Calculated properties

CHA zeolite SiO2 containing 1 –CF2– linkages by PBE-D3 → stiffness under even strain 39.2 GPa, static permittivity 2.98, binding of H2O 38.7 kJ/mol
+0.1%-strained InY[Ir(CN)6]2 by PBE-D4 → stiffness under even strain 32.7 GPa, binding of H2O 36.2 kJ/mol, density 2.35 g/cm³
Zn ZIF with H at position 2 and Cl at 4 and 5 by r2SCAN-D4 → stiffness under even strain 7.12 GPa, largest sphere that fits 8.25 Å
LaY[Co(CN)6]2 by PBE-D3 → stiffness under even strain 22.9 GPa, binding of H2 12.4 kJ/mol, largest sphere that fits 4.05 Å
Be ZIF with H at position 2 and Cl at 4 and 5 by PBE-D3 → stiffness under even strain 18.6 GPa, static permittivity 2.53, largest sphere that fits 7.29 Å
LAU-type SiO2 with 0 S bridges by r2SCAN-D4 → stiffness under even strain 38.6 GPa, binding of H2O 33.7 kJ/mol